Simulation summary

[r2SCAN+rVV10] Ag2WSe4 in I-42m: 4d orbital population per Ag atom (occupied states) = 9.7, DOS-weighted average of E − E_VBM over occupied Ag 4d states = -4.18 eV, 5d orbital population per W atom (occupied states) = 4.8, DOS-weighted average of E − E_VBM over occupied W 5d states = -3.53 eV, 4p orbital population per Se atom (occupied states) = 4.5, DOS-weighted average of E − E_VBM over occupied Se 4p states = -2.92 eV
[r2SCAN+rVV10] Ba2Sr2Bi2Se in I4/mmm: 4p orbital population per Se atom (occupied states) = 5.4, DOS-weighted average of E − E_VBM over occupied Se 4p states = -3.47 eV
[r2SCAN] Cu2Au6Ge in C2/m: 3d orbital population per Cu atom (occupied states) = 9.8, Cu 3d-band center vs. E_F (occupied states) = -2.48 eV, 5d orbital population per Au atom (occupied states) = 9.7, Au 5d-band center vs. E_F (occupied states) = -4.70 eV, 4s orbital population per Ge atom (occupied states) = 1.7, Ge 4s-band center vs. E_F (occupied states) = -8.63 eV
[r2SCAN+rVV10] C3H10NI in P2_1/m: 5p orbital population per I atom (occupied states) = 5.7, DOS-weighted average of E − E_VBM over occupied I 5p states = -0.35 eV
[r2SCAN] Cu2MgO4 in R3m: 3d orbital population per Cu atom (occupied states) = 8.9, Cu 3d-band center vs. E_F (occupied states) = -3.58 eV, 2p orbital population per O atom (occupied states) = 5.1, O 2p-band center vs. E_F (occupied states) = -3.23 eV
[r2SCAN] Sr3Pd4As4 in Pmmm: 4d orbital population per Pd atom (occupied states) = 9.4, Pd 4d-band center vs. E_F (occupied states) = -3.01 eV, 4s orbital population per As atom (occupied states) = 1.7, As 4s-band center vs. E_F (occupied states) = -11.27 eV, 4p orbital population per As atom (occupied states) = 4.0, As 4p-band center vs. E_F (occupied states) = -3.21 eV
[r2SCAN] CuAl in Pmmn: 3d orbital population per Cu atom (occupied states) = 9.7, Cu 3d-band center vs. E_F (occupied states) = -3.94 eV, 3p orbital population per Al atom (occupied states) = 2.5, Al 3p-band center vs. E_F (occupied states) = -4.58 eV
[r2SCAN] Ni2Ru3Ir6 in P-1: 3d orbital population per Ni atom (occupied states) = 8.8, Ni 3d-band center vs. E_F (occupied states) = -2.02 eV, 4d orbital population per Ru atom (occupied states) = 7.2, Ru 4d-band center vs. E_F (occupied states) = -3.32 eV, 5d orbital population per Ir atom (occupied states) = 7.8, Ir 5d-band center vs. E_F (occupied states) = -3.92 eV